Crystal, Space group, Case, Functional, Mean nearest-neighbor separation [angstrom], Film thickness measured between the outermost atomic centers [angstrom], Minimum atomic pair distance r_min [angstrom]
YCu4Zn2, I4/mmm, "(100) face, 9.5 Å thick film", DFT-r2SCAN, 2.473, 8.613, 2.369
TaWMo2, P4/mmm, "(110) surface, 4.5 Å film", DFT-r2SCAN, 2.590, 2.138, 2.560